Calculated properties

When BaHfSe3 (space group Cmcm) is calculated with PET-MAD-S 1.6 (machine-learned potential), the mean atomic volume is 29 Å³ per atom.